Calculated properties

Formula  Symmetry  System  Method  Remark  Result
GeSi5  P2/c  neutral Ge-on-Si antisite (site 1 of 3), 48-atom cell, Ge-rich  r2SCAN  -  formation energy E_f 0.0 eV
(1 1 0)-oriented tetragonal RbK2H2F surface  I4/mmm, no. 139  11.2-Å-thick slab  PBEsol  -  E_surf 0.2 J/m2
monoclinic Rb2MnCu2Te4  C2/m, no. 12  -  PET-OMat-S (machine-learned potential)  without LO-TO splitting  ω_max(Γ) 211 cm^-1
Ti5TaCo6  -  thin (010)-oriented layer, t_film ≈ 12 Å, surface ∥ parent {110}_cubic  MS-B86bl  doubtful  density of electronic states g(E) within roughly 0.2 eV on either side of the Fermi level 0.686 states/eV per atom; spin polarization around the Fermi energy 46.48 %; largest single-site spin moment (m_max) 1.231 μB
CdZn3Sn2O8  R-3m  neutral Li interstitial, 28-atom cell, from the pure elements  r2SCAN  -  formation energy E_f -0.4 eV
(10-10)-oriented hexagonal ScNi2Sb surface  P63/mmc, no. 194  10.9-Å-thick slab  r2SCAN  -  density of electronic states g(E) within roughly 0.2 eV on either side of the Fermi level 0.634 states/eV per atom
(0 0 1)-oriented monoclinic Pt2Pd5 surface  C2/m, no. 12  12.2-Å-thick slab  WC  -  vacuum work function 4.8 eV
HgZn7S8  P3m1  -  r2SCAN  -  lattice parameter a 3.844 Å; lattice constant c 25.35 Å
Pd2Ag5  C2/c  (001) surface, 7.3 Å film  HSE06  -  computed band gap Eg 0.0 eV
BaYZn2Ge2  -  thin (11-20)-oriented layer, around 8 Å in thickness, indices relative to the ordered structure's axes, outermost Zn exchanged for Cd  HSE06  -  vacuum work function 3.5 eV
Ba2TeH2  I4/mmm  (100) surface, 13.0 Å film  HISS+SOC  -  computed smallest valence-to-conduction band gap at the same k-point 1.017 eV
Au2AgPd7Sn2  Cm  -  PBEsol  -  formation energy per atom -0.3 eV atom⁻¹
orthorhombic CaTaNO2  Pmc21, no. 26  -  PBEsol  -  formation energy per atom -2.5 eV atom⁻¹
rhombohedral BaCN2  R-3c, no. 167  Al_C defect, 1 of 12 replaced  AM05  -  net magnetic moment of the simulation cell (spin only) 0.999 μB; largest single-site spin moment (m_max) 0.183 μB
(1 0 0)-oriented tetragonal Fe2RhAu surface  I4/mmm, no. 139  3.8-Å-thick slab  PBEsol  -  E_surf 2.1 J/m2
cubic RuCd6  Fm-3m, no. 225  -  PBEsol  -  density of electronic states g(E) within roughly 0.4 eV on either side of the Fermi level 0.421 states/eV per atom; G_VRH 36.11 GPa; Hill Young's modulus EH 95.57 GPa; C11 118.6 GPa; C12 75.76 GPa; C44 51.23 GPa